crystal; symmetry; case; method; anharmonic phonon line width in % of frequency (heat-capacity-weighted average)
distorted inverse spinel VCuLiO4; -; absolute temperature 300 K; r²SCAN; 3.2
monoclinic CsNa2Be6B5O15; #5; absolute temperature 300 K; r²SCAN; 3.6
monoclinic AgGaSe2O8; #12; absolute temperature 300 K; r²SCAN; 5.0
orthorhombic AgP3O9; #20; absolute temperature 300 K; r²SCAN; 3.4
Na2S2O7; P-1; at 300 K; r²SCAN; 6.0
monoclinic MnH2P2O7; #15; absolute temperature 600 K; r2SCAN+U; 5.6
tetragonal MoNa3O4Cl; #129; absolute temperature 300 K; r²SCAN; 5.3
juangodoyite Na2CuC2O6; -; absolute temperature 300 K; r²SCAN; 4.1
Li2B2S5; Cmcm; at 300 K; r²SCAN; 2.7
trigonal MgBa3Si2O8; #147; absolute temperature 300 K; r²SCAN; 5.7
monoclinic PrSO5H; #14; absolute temperature 300 K; r²SCAN; 2.0
RbHB2P2O9; P21/c; at 300 K; r²SCAN; 2.2